GGA-PBEsol run on TiGeSi (C2/c), (001) facet, 4.3 Å thick layer finished: N(E) within ~0.2 eV of E_F = 0.762 states/eV per atom
PBE+D3(BJ) run on HfSn3Se8 (P2/m), sheet, 1 layer (remark: doubtful: the gap is so narrow that the bands may be crossed or inverted) finished: calculated bandgap = 0.06 eV
PET-OMat-S (machine-learned potential) run on ordered Ga0.5Al0.5P (P1), neutral missing gallium atom (V_Ga) (site 2 of 2), 32 atoms per supercell, pure elements as reference finished: defect formation energy = 4.61 eV
LDA run on ordered Mg0.5Zn0.5O (P3m1), neutral missing magnesium atom (V_Mg) (site 3 of 3), 48-atom simulation cell (remark: doubtful: the moment doesn't fit the electron count, so bands are partly filled on this k-mesh) finished: net spin magnetic moment per cell = 1.781 μ_B, maximum atom-resolved spin moment = 0.343 μ_B
GGA-PBEsol run on CsCl-type ruthenium monosilicide (Pm-3m), (110) facet, 12.4 Å thick layer finished: work function = 5.01 eV
SevenNet-0+D3(BJ) (machine-learned potential) run on BaSnF4 (P4/nmm) finished: average volume per atom = 17.5 Å³ per atom
GGA-PBE run on NbFeSb (F-43m), neutral Sb-on-Nb antisite, 24-atom cell, from the pure elements finished: defect formation energy = 1.71 eV
GGA-PBE run on Ge6SiC (P3m1), phosphorus atom occupying a germanium lattice site (P_Ge) (site 5 of 6), substitution level 1/24 finished: N(E) within ~0.4 eV of E_F = 0.147 states/eV per atom
GGA-PBEsol run on ZrV2N3 (P-3m1), (10-10) facet, 10.5 Å thick layer finished: calculated bandgap = 0.00 eV
HSE03 run on SnSSe (P3m1), two-dimensional crystal, 5L finished: calculated direct band gap = 1.533 eV
PET-MAD-S 1.6 (machine-learned potential) run on B2AsSb (R3m), (11-20) facet, 3.5 Å thick layer finished: specific surface energy = 1.02 J/m2
PET-OMat-S (machine-learned potential) run on NiRuSi4 (P4/mmm) finished: average volume per atom = 14.3 Å³ per atom
PET-OMat-S (machine-learned potential) run on Co2GeSi (P21), (100) surface, 13.5 Å film finished: specific surface energy = 1.39 J/m2
GGA-PBE run on delafossite AuAlO2 (R-3m), (11-20) facet, 5.8 Å thick layer finished: valence band maximum below the vacuum level = 4.69 eV
GGA-PBEsol run on Ti2Cu (I4/mmm), molybdenum atom occupying a titanium lattice site (Mo_Ti), substitution level 1/18 finished: substitution energy = 0.89 eV
MACE-MPA-0 (machine-learned potential) run on rock-salt NbC (Fm-3m), (001) surface, 9.0 Å film finished: specific surface energy = 1.58 J/m2; vs expt.: NbC (Fm-3m): mean surface energy = 2.35 J/m²